Task: estimate the DFT-PBE result for tetragonal SnGeSe4 (space group I-4) (+1.5% equibiaxial strain in (001), other strain components zero).
Answer: lowest optical phonon at the zone centre (negative if imaginary) 40.18 cm⁻¹, mean electronic relative permittivity 6.737 and long-wavelength refractive index (mean over directions) 2.595

Q: What does PET-OMat-S+D3(BJ) (machine-learned potential) give for trigonal Se (+0.8% isotropic strain within the (10-10) plane)?
A: The lowest optical phonon at the zone centre (negative if imaginary) is 112.3 cm⁻¹.